When a substitutional Nb impurity at the Ti site (site 2 of 2) in TiTaRu2 [Cmmm] (1 of 6 replaced) is calculated with DFT (PBEsol), the substitution energy is 1.28 eV.

We ran BEEF-vdW on a substitutional Fe impurity at the Co site in Co2Al3Si [Fd-3m] (1 of 8 replaced) and found that its density of states within about 0.4 eV of the Fermi level is 0.348 states/eV per atom.

When V2GeO6 [C2/m] is calculated with DFT (PBEsol), the formation energy is -2.13 eV/atom.

We ran HISS on the CdZn2Te3(010) surface [Imm2] (6.6 Å thick layer) and found that its ionization potential is 6.03 eV.